Co2Ni2Pt3 (space group C2/m) was studied in r²SCAN with spin–orbit coupling, where its magnetic anisotropy constant equals 3.13 MJ/m³, its magnetic anisotropy energy equals 0.44 meV per magnetic atom, its magnetic anisotropy field equals 9.1 T, its magnetic hardness parameter equals 2.29, its bound on the energy product equals 150 kJ/m³ and its spin magnetisation equals 0.87 T.

triclinic Bi5InMg6 (space group P-1) was studied in r²SCAN+rVV10, where its formation energy equals -0.1 eV per atom.

Within r²SCAN+rVV10, monoclinic InNaK2I4 (space group P2/m) is found to have a calculated least direct gap of 3.13 eV and a calculated band gap with spin-orbit coupling of 2.93 eV.

K3Li2RhF9 (space group P-3m1) was studied in DFT (r2SCAN), where its electron mass (in the ab plane) equals 16 m_e.

Within DFT (r2SCAN), La2Y3Ag3 (space group Immm) is found to have a mean Bader basin volume (La) of 32.3 Å³, a mean Bader basin volume (Y) of 19.1 Å³ and a mean Bader basin volume (Ag) of 31.7 Å³.

Within DFT (r2SCAN), orthorhombic GaCuTi (space group Immm) is found to have a field gradient Vzz (Ti) of -6.00 ×10²¹ V/m², a field gradient's asymmetry (Ti) of 0.15, a quadrupole coupling size (Ti) of 35.8 MHz, a highest NQR line (Ti) of 7.66 MHz, a field gradient Vzz (Cu) of -2.12 ×10²¹ V/m² and a field gradient's asymmetry (Cu) of 0.99.

orthorhombic Rh2Ca4Sr (space group Ima2) was studied in DFT (r2SCAN), where its plasma frequency equals 2.83 eV, its rms Fermi velocity equals 4.27 ×10⁵ m/s, its resistivity times mean free path equals 27.6 ×10⁻¹⁶ Ω m², its lowest plasma frequency equals 2.42 eV, its highest plasma frequency equals 3.31 eV and its resistivity times mean free path along best axis equals 20.2 ×10⁻¹⁶ Ω m².

Within r²SCAN+U, FeIn(AsO4)2 (space group I-4m2) is found to have an electron mass (in the ab plane) of 23 m_e and an electron mass (along c) of 8.8 m_e.